First-principles data

WMoTeSe3 (Cm); rVV10; unit-cell parameter a: 27.67 Å; b: 3.414 Å; lattice constant c: 5.902 Å
orthorhombic Cd<sub>2</sub>SnO<sub>4</sub>(010) surface, film 14.9 angstroms in thickness; DFT-r2SCAN (remark: doubtful: it includes the strain energy of another functional's geometry); γ<sub>surf</sub>: 1.11 J/m2
BiSbS<sub>3</sub> (#8); DFT (LDA); theoretical bandgap: 0.22 eV
WMoSeTe<sub>3</sub> (#156), I<sub>Te</sub> center (site 1 of 3), 1 out of 12; rev-vdW-DF2; theoretical widest DOS gap near the Fermi level E<sub>F</sub>: 0.396 eV; theoretical HOMO-LUMO gap: 0.000 eV